Simulation summary

Y2ScFe9 (No. 166) by DFT (PBEsol) → density of states within about 0.4 eV of the Fermi level 1.068 states/eV per atom, spin polarisation near the Fermi level -13.56 %, largest spin moment on one atom 1.795 μB
NaLaNiCuAs2 (P-6m2), -1.6% biaxial strain in the (0001) plane by r2SCAN+SOC → density of states within about 0.4 eV of the Fermi level 0.455 states/eV per atom
TaPtSi (No. 62) by r2SCAN+rVV10 → density of states within about 0.4 eV of the Fermi level 0.482 states/eV per atom
Pt4NiAg (No. 123), antiferromagnetic order between adjacent (110) planes by optB86b-vdW+SOC (remark: doubtful: differences from other cells or methods may come from unequal k-meshes, smearings or other settings) → density of states within about 0.4 eV of the Fermi level 1.233 states/eV per atom
Ti5NbCo6 (No. 71) by BEEF-vdW → density of states within about 0.4 eV of the Fermi level 0.997 states/eV per atom
4Hb-TaS2 by DFT (LDA) → density of states within about 0.4 eV of the Fermi level 0.526 states/eV per atom
SnW3Se5Te3 (No. 156), with the lattice vectors of VW3Se5Te3 by TM → density of states within about 0.4 eV of the Fermi level 0.510 states/eV per atom
HfTaNb2S8 (No. 12), (100) biaxial strain, ε = +2% by HSE06+D3(BJ) → density of states within about 0.4 eV of the Fermi level 0.310 states/eV per atom